Q: What does TASK give for HfSn2S4 (C2/m)?
A: The calculated energy gap is 2.0 eV.

Q: What does r²SCANh give for Li2VO3 (C2/m)?
A: The calculated energy gap is 2.3 eV.

Task: estimate the HSE06 hybrid DFT result for wurtzite GaN (P63mc) (temperature: 300, grain: 20).
Answer: c-axis lattice thermal conductivity at 300 K from the Boltzmann transport equation with HSE06 231.85 W m-1 K-1
Measurements on GaN (P63mc) find a thermal conductivity of 200 W/(m K) (along c).

Task: estimate the r²SCAN+rVV10 result for WYBaKO6 (P4_2/mmc).
Answer: calculated energy gap 2.9 eV

Task: estimate the r2SCAN meta-GGA result for Ta4Be2C5 (P-3m1).
Answer: ρ_calc 12.14 g/cc, formation energy with respect to competing phases 14 meV atom⁻¹, cohesive energy (E_coh) 7.61 eV per atom and density of states at the Fermi level 0.22 per eV per atom

Q: What does r2SCAN meta-GGA give for VO2F (P6_3/m)?
A: The G-modulus is 18 GPa and the tensile modulus is 43 GPa.

Q: What does HSE06 hybrid DFT give for PbP2N4 (Ama2)?
A: The calculated energy gap is 3.5 eV.

Q: What does a photodiode's simulation (drift-diffusion, with HSE06's gap and carriers and r²SCAN's spectrum) give for Ga2HgSiAs4 (I-42m) (wavelength: 940, thickness: 600, diameter: 5, bias: 1.2, gap: HSE06, bands: hse06)?
A: The photodiode 3 dB bandwidth is 70.36 GHz, the photodiode quantum efficiency (QE) at 940 nm is 79 %, the bandwidth × quantum efficiency is 55.49 GHz and the saturation photocurrent per unit area is 27888.4 A/cm².

Q: What does r2SCAN meta-GGA give for the Ta-Fe-Co compound TaFeCo4 (P4/mmm)?
A: The V/N is 12 Å³ per atom.

Q: What does r²SCAN+rVV10 give for the (310) surface of Sr5Sb2O2 (Ima2)?
A: The surface formation energy is 0.8 J/m2.

Task: estimate the r²SCAN+rVV10 result for a (01-2) slab of SmHgW2O8 (samarium mercury tungsten oxide) (P-1).
Answer: surface formation energy 0.5 J/m2

Task: estimate the r2SCAN meta-GGA result for SrMo4O8 (strontium molybdenum oxide) (P-1).
Answer: V/N 14 Å³ per atom

Q: What does r²SCAN+rVV10 give for a (102)-oriented ZnGeAs2 surface (P-42c)?
A: The surface formation energy is 0.9 J/m2.

Task: estimate the r2SCAN meta-GGA result for Ta2Fe3AlSb (tantalum iron aluminum antimonide) (R3m).
Answer: net magnetic moment μ 0.0 μB/atom

Task: estimate the r2SCAN meta-GGA result for Pd5GaI2 (I4/mmm).
Answer: ρ_calc 8.31 g/cc, formation energy with respect to competing phases 10 meV atom⁻¹, cohesive energy (E_coh) 3.59 eV per atom and density of states at the Fermi level 0.25 per eV per atom

Q: What does r²SCAN+rVV10 give for calcite-type AlBO3?
A: The formation enthalpy is -3.0 eV per atom.